Calculated properties

Within HSE06, an N vacancy with added F near the Si3N4/Si(001) interface (2.1 angstroms inside the Si3N4 (amorphous) from interface 1) (remark: one site in one model; includes a wider rearrangement of the stack; the defect moves or rebonds away from this site; not checked against measurements) is found to have a binding energy of F relative to a free F atom (positive if bound), charge state 0 before and after binding of 7.63 eV and a F binding energy with respect to the isolated atom, Fermi energy at the conduction-band edge of Si (positive if binding is favourable) of 7.63 eV.
a regular Si-Si bond with an added F atom near the SiO2/relaxed Si0.25Ge0.75(001) interface (d_int = 0.7 Å (in Si0.25Ge0.75, from interface #2)) was studied in HISS (remark: one site in one model; not checked against measurements), where its binding energy of F relative to a free F atom (positive if bound), charge state 0 before and after binding equals 3.63 eV and its binding energy of F in the p-type limit (E_F at the Si0.25Ge0.75 VBM, free-atom reference, positive if bound) equals 4.23 eV.
A Si dangling bond (backed by two Si and one Ge, a centre of the Pb family) with added F near the interface of SiO2 on fully strained Si0.75Ge0.25(001) (a_∥ = a_Si) (d_int = 0.9 Å (in Si0.75Ge0.25, from interface #1)) was studied in r²SCAN (remark: one site in one model; the site was built around H, so may be tight; a lower structure may be missing; not checked against measurements), where its binding energy of F relative to a free F atom (positive if bound), charge state 0 before and after binding equals 5.76 eV, its binding energy of F in the p-type limit (E_F at the Si0.75Ge0.25 VBM, free-atom reference, positive if bound) equals 5.76 eV, its fluorine binding energy referenced to the isolated atom (Fermi energy at the center of the Si0.75Ge0.25 bandgap, positive if favorable) equals 5.76 eV and its binding energy relative to an isolated F atom with the Fermi level at the conduction band minimum of Si0.75Ge0.25 (positive = bound) equals 5.53 eV.
Within HISS, an O vacancy with added F near the interface of amorphous Al2O3 on amorphous SiO2 (0.5 Å into the amorphous Al2O3 from interface 2) (remark: one site in one model; includes a wider rearrangement of the stack; a lower structure may be missing; not checked against measurements) is found to have a binding energy of F relative to a free F atom (positive if bound), Fermi level at the VBM of amorphous Al2O3 of 2.95 eV and a binding energy of F relative to a free F atom (positive if bound), Fermi level at midgap of amorphous Al2O3 of 6.20 eV.